{"compound": "Ta2ZnO6", "space_group": "P4_2/mnm, No. 136", "method": "MACE-MPA-0 (machine-learned potential)", "G_H [GPa]": 83.46, "Hill Young's modulus E_H [GPa]": 217.1, "C11 [GPa]": 234.6, "C12 [GPa]": 142.1, "C13 [GPa]": 133.9, "C33 [GPa]": 375.1}
{"compound": "TiZrBa2O6", "space_group": "Amm2, No. 38", "system": "+3% biaxial strain in the (001) plane", "method": "DFT-PBEsol", "hole eff. mass (directional harmonic avg.) [m0]": 1.259, "strain energy [meV atom⁻¹]": 22.18, "mean in-plane stress σ_∥ (positive = tensile) [GPa]": 8.311}
{"compound": "ZnCd2S2Se", "space_group": "I-4m2, No. 119", "system": "+1% biaxial strain in the (001) plane, other dimensions held", "method": "DFT (LDA)", "strain energy [meV atom⁻¹]": 2.075, "mean in-plane stress σ_∥ (positive = tensile) [GPa]": 1.395}
{"compound": "BiSc3SeTe5", "system": "sheet", "method": "DFT-r2SCAN", "remark": "doubtful", "ionization potential (IP) [eV]": 5.3}
{"compound": "TiSiC2", "space_group": "P-4m2, No. 115", "method": "DFT-PBE", "theoretical density [g cm⁻³]": 3.493, "average nearest-neighbor distance ⟨d_NN⟩ [Å]": 1.950, "a-axis lattice constant [Å]": 3.200, "lattice constant c [Å]": 4.640, "average distance from the Ti site to its 4 nearest neighbors [Å]": 2.034}
{"compound": "Li2SrTaNbO7", "space_group": "Cmcm", "method": "SevenNet-l3i5 (machine-learned potential)", "ω_max(Γ) of the simulation cell [cm⁻¹]": 866.3, "E − E(I4mm ordering) [meV atom⁻¹]": 0.539}
{"compound": "Ti2AgIn", "space_group": "P4mm", "method": "DFT-PBE", "calculated band-gap energy [eV]": 0.0}
{"compound": "Ga2AgAu", "space_group": "Fm-3m, No. 225", "method": "PET-OMAD-S (machine-learned potential)", "cell volume per atom [Å³ per atom]": 17}